HSE06 hybrid DFT predicts that the complex formed by Ca at the Hf position and an interstitial H atom in baddeleyite-type hafnium dioxide (total magnetic moment 0 μB for q = +1 and 1 μB for q = 0, metastable configuration at q = 0) (remark: one charge is never the lowest (negative U); the carrier changes its orbital on the way; one vibration describes it poorly; the host also self-traps holes; such barriers missed their lab check, and real ones can be far lower) has a classical barrier to hole trapping by the defect in charge state 0, from configuration-coordinate curves of 0.82 eV.
r2SCAN meta-GGA predicts that an interstitial H atom in zincblende zinc monoselenide (μ_tot(q = +1) = 0 μB, μ_tot(q = 0) = 1 μB) (remark: a lower electronic state was found; one charge is never the lowest (negative U); one vibration describes it poorly; such barriers missed their lab check, and real ones can be far lower) has a classical electron capture barrier at charge +1 from the configuration coordinate diagram of 0.42 eV and a classical barrier to hole trapping by the defect in charge state 0, from configuration-coordinate curves of 0.18 eV.
HISS gives Al on Si's site next to Zr on Si's site in alpha-quartz SiO2 (P3221) (net spin 2 μB at charge +1 and 1 μB at charge 0, in a metastable form at charge 0) (remark: it has rearranged away from the named sites; the same atoms are lower as another defect; the carrier changes its orbital on the way; one vibration describes it poorly; from an extrapolated curve; such barriers missed their lab check, and real ones can be far lower) a classical barrier to hole trapping by the defect in charge state 0, from configuration-coordinate curves of 1.69 eV and a Marcus barrier for hole capture in charge state 0 of 0.29 eV.
HSE06 hybrid DFT gives Ge at the Hf position in zircon-type hafnium(IV) silicate (μ_tot(q = 0) = 0 μB, μ_tot(q = -1) = 1 μB) (remark: one charge is never the lowest (negative U); from an extrapolated curve; such barriers missed their lab check, and real ones can be far lower) a classical electron capture barrier at charge 0 from the configuration coordinate diagram of 0.28 eV.
HSE06 hybrid DFT gives the complex formed by Al at the Si position and C at the Si position in beta-trisilicon tetranitride (total magnetic moment 1 μB for q = 0 and 0 μB for q = -1, metastable configuration at q = 0) (remark: from an extrapolated curve; such barriers missed their lab check, and real ones can be far lower) a classical barrier to hole trapping by the defect in charge state -1, from configuration-coordinate curves of 0.00 eV and a Marcus barrier for hole capture in charge state -1 of 0.00 eV.
HISS predicts that P at the S position in sphalerite (zinc(II) sulfide) (μ_tot(q = 0) = 1 μB, μ_tot(q = -1) = 0 μB) (remark: the carrier changes its orbital on the way; such barriers missed their lab check, and real ones can be far lower) has a classical electron capture barrier at charge 0 from the configuration coordinate diagram of 1.31 eV, an electron capture barrier from Marcus theory (initial charge state 0) of 2.06 eV and a Marcus barrier for hole capture in charge state -1 of 0.10 eV.
HSE06 hybrid DFT predicts that C at the O position in rocksalt magnesium monoxide (μ_tot(q = +2) = 2 μB, μ_tot(q = +1) = 3 μB) (remark: one charge is never the lowest (negative U); the carrier changes its orbital on the way; one vibration describes it poorly; from an extrapolated curve; such barriers missed their lab check, and real ones can be far lower) has a classical electron capture barrier at charge +2 from the configuration coordinate diagram of 0.07 eV and a classical barrier to hole trapping by the defect in charge state +1, from configuration-coordinate curves of 0.54 eV.
r2SCAN meta-GGA gives the complex formed by a substitutional Pt impurity and a substitutional Te impurity in diamond cubic elemental silicon (μ_tot(q = +1) = 1 μB, μ_tot(q = 0) = 0 μB) (remark: the spin is unsure; from an extrapolated curve; such barriers missed their lab check, and real ones can be far lower) a classical electron capture barrier at charge +1 from the configuration coordinate diagram of 0.09 eV and a classical barrier to hole trapping by the defect in charge state 0, from configuration-coordinate curves of 0.13 eV.
HSE06 hybrid DFT gives an O interstitial in ordered Hf0.5Zr0.5O2 (Pc, monoclinic) (μ_tot(q = -1) = 1 μB, μ_tot(q = -2) = 0 μB) (remark: one charge is never the lowest (negative U); the host also self-traps holes; from an extrapolated curve; such barriers missed their lab check, and real ones can be far lower) a classical barrier to hole trapping by the defect in charge state -2, from configuration-coordinate curves of 0.02 eV.
HISS predicts that the complex formed by Zr at the Ga position and the Ga vacancy in beta-gallia (Ga sites: CN = 4 to O, d_avg = 1.84 Å, and CN = 4 to O, d_avg = 1.84 Å, M = 2 μB (q = +2), 1 μB (q = +1)) (remark: the same atoms are lower as another defect; one charge is never the lowest (negative U); the pair isn't bound at some charges; the carrier changes its orbital on the way; one vibration describes it poorly; such barriers missed their lab check, and real ones can be far lower) has a classical electron capture barrier at charge +2 from the configuration coordinate diagram of 0.14 eV and an electron capture barrier from Marcus theory (initial charge state +2) of 0.21 eV.
r2SCAN meta-GGA gives Ge on La's site in hexagonal La2O3 (P-3m1) (net spin 1 μB at charge -2 and 0 μB at charge -3) (remark: one charge is never the lowest (negative U); it has rearranged away from the named sites; such barriers missed their lab check, and real ones can be far lower) a classical electron capture barrier at charge -2 from the configuration coordinate diagram of 0.00 eV and an electron capture barrier from Marcus theory (initial charge state -2) of 0.00 eV.
DD-r²SCAN gives Cr at the Ti position in antiferrodistortive strontium titanium oxide (μ_tot(q = +1) = 1 μB, μ_tot(q = 0) = 2 μB) (remark: the carrier changes its orbital on the way; depends on the cell's size; may include a distortion of the host itself; such barriers missed their lab check, and real ones can be far lower) a classical electron capture barrier at charge +1 from the configuration coordinate diagram of 0.64 eV, an electron capture barrier from Marcus theory (initial charge state +1) of 0.57 eV and a Marcus barrier for hole capture in charge state 0 of 0.01 eV.
HSE06 hybrid DFT predicts that the complex formed by S at the C position and an interstitial N atom in 4H-carborundum (P6_3mc, hexagonal) (h configuration on the C sublattice, M(q = +1) = 0 μ_B, M(q = 0) = 1 μ_B, with the q = 0 state metastable) (remark: one charge is never the lowest (negative U); from an extrapolated curve; such barriers missed their lab check, and real ones can be far lower) has a classical electron capture barrier at charge +1 from the configuration coordinate diagram of 0.02 eV and an electron capture barrier from Marcus theory (initial charge state +1) of 0.04 eV.
HISS predicts that the Mg–vacancy pair in cubic diamond (carbon) (μ_tot(q = +1) = 1 μB, μ_tot(q = 0) = 0 μB) (remark: the spin is unsure; may be a broken-symmetry spin state; from an extrapolated curve; such barriers missed their lab check, and real ones can be far lower) has a classical barrier to hole trapping by the defect in charge state 0, from configuration-coordinate curves of 0.32 eV.
HSE06 hybrid DFT predicts that Ag on Ge's site in rutile GeO2 (P42/mnm) (net spin 1 μB at charge 0 and 2 μB at charge -1) (remark: from an extrapolated curve; such barriers missed their lab check, and real ones can be far lower) has a classical barrier to hole trapping by the defect in charge state -1, from configuration-coordinate curves of 0.10 eV.
HSE06 hybrid DFT gives interstitial Ni in alpha-Al2O3 (R-3c) (net spin 1 μB at charge +3 and 2 μB at charge +2) (remark: the carrier changes its orbital on the way; such barriers missed their lab check, and real ones can be far lower) a classical barrier to hole trapping by the defect in charge state +2, from configuration-coordinate curves of 0.12 eV and a Marcus barrier for hole capture in charge state +2 of 0.13 eV.